Calculations on tetragonal BaLaO2Cl (P4mm) with r²SCAN+rVV10 yield a 2p-projected electron count per O site in the occupied bands of 5.0, a DOS-weighted average of E − E_VBM over occupied O 2p states of -0.80 eV, a 3p-projected electron count per Cl site in the occupied bands of 5.6 and a DOS-weighted average of E − E_VBM over occupied Cl 3p states of -2.72 eV.
With r2SCAN, we obtain for trigonal Y3Rh2Cu (P-3m1) a 4d-projected electron count per Y site in the occupied bands of 2.1, a band center ε_4d − EF of occupied Y states of -2.35 eV, a 4d-projected electron count per Rh site in the occupied bands of 8.4, a band center ε_4d − EF of occupied Rh states of -2.42 eV, a 3d-projected electron count per Cu site in the occupied bands of 9.7 and a band center ε_3d − EF of occupied Cu states of -3.22 eV.
With r²SCAN+U, we obtain for CeSc3(BO3)4 (R32) a 5d-projected electron count per Ce site in the occupied bands of 1.0, a DOS-weighted average of E − E_VBM over occupied Ce 5d states of -4.96 eV, a 4f-projected electron count per Ce site in the occupied bands of 1.2, a DOS-weighted average of E − E_VBM over occupied Ce 4f states of -0.23 eV, a 3d-projected electron count per Sc site in the occupied bands of 1.1 and a DOS-weighted average of E − E_VBM over occupied Sc 3d states of -5.10 eV.
With r²SCAN+rVV10, we obtain for triclinic CsAuBr2Cl6 (P1) a 3p-projected electron count per Cl site in the occupied bands of 5.3 and a DOS-weighted average of E − E_VBM over occupied Cl 3p states of -2.08 eV.
With r2SCAN, we obtain for tetragonal La2Pt6SiB (I4mm) a 3p-projected electron count per Si site in the occupied bands of 2.7, a band center ε_3p − EF of occupied Si states of -4.85 eV, a 2p-projected electron count per B site in the occupied bands of 2.4 and a band center ε_2p − EF of occupied B states of -4.67 eV.
With r2SCAN, we obtain for hexagonal TiIrGa (P-62m) a 3d-projected electron count per Ti site in the occupied bands of 2.8, a band center ε_3d − EF of occupied Ti states of -2.34 eV, a 5d-projected electron count per Ir site in the occupied bands of 7.9, a band center ε_5d − EF of occupied Ir states of -3.43 eV, a 4s-projected electron count per Ga site in the occupied bands of 1.1 and a band center ε_4s − EF of occupied Ga states of -7.45 eV.
Calculations on monoclinic HfZrTiNi2Pd2As4 (Pm) with r2SCAN yield a 3d-projected electron count per Ni site in the occupied bands of 8.9, a band center ε_3d − EF of occupied Ni states of -2.26 eV, a 4d-projected electron count per Pd site in the occupied bands of 9.2, a band center ε_4d − EF of occupied Pd states of -3.75 eV, a 4s-projected electron count per As site in the occupied bands of 1.6 and a band center ε_4s − EF of occupied As states of -12.13 eV.
Calculations on rhombohedral Rh2IrPt (R-3m) with r2SCAN yield a 4d-projected electron count per Rh site in the occupied bands of 8.2, a band center ε_4d − EF of occupied Rh states of -3.09 eV, a 5d-projected electron count per Ir site in the occupied bands of 7.8, a band center ε_5d − EF of occupied Ir states of -3.99 eV, a 5d-projected electron count per Pt site in the occupied bands of 8.9 and a band center ε_5d − EF of occupied Pt states of -3.82 eV.
With r2SCAN, we obtain for cubic ordered Ta0.75Nb0.25 (Fm-3m) a 5d-projected electron count per Ta site in the occupied bands of 4.0, a band center ε_5d − EF of occupied Ta states of -1.66 eV, a 4d-projected electron count per Nb site in the occupied bands of 4.3 and a band center ε_4d − EF of occupied Nb states of -1.73 eV.
Calculations on Ba4PdRe2O12 (C2/m) with r2SCAN yield a 5p-projected electron count per Ba site in the occupied bands of 5.9, a DOS-weighted average of E − E_VBM over occupied Ba 5p states of -11.48 eV, a 4d-projected electron count per Pd site in the occupied bands of 8.5, a DOS-weighted average of E − E_VBM over occupied Pd 4d states of -1.90 eV, a 5d-projected electron count per Re site in the occupied bands of 3.9 and a DOS-weighted average of E − E_VBM over occupied Re 5d states of -5.80 eV.
Calculations on orthorhombic MnGaSe3 (Pnma) with r2SCAN yield a 3d-projected electron count per Mn site in the occupied bands of 5.3, a band center ε_3d − EF of occupied Mn states of -3.49 eV, a 4s-projected electron count per Ga site in the occupied bands of 1.0, a band center ε_4s − EF of occupied Ga states of -7.74 eV, a 4p-projected electron count per Ga site in the occupied bands of 1.8 and a 4p-projected electron count per Se site in the occupied bands of 4.6.
With r2SCAN, we obtain for K2Li2TiS4 (P42/mcm) a 3p-projected electron count per K site in the occupied bands of 6.0, a DOS-weighted average of E − E_VBM over occupied K 3p states of -13.40 eV, a 3d-projected electron count per Ti site in the occupied bands of 2.7, a 3p-projected electron count per S site in the occupied bands of 5.0 and a DOS-weighted average of E − E_VBM over occupied S 3p states of -1.71 eV.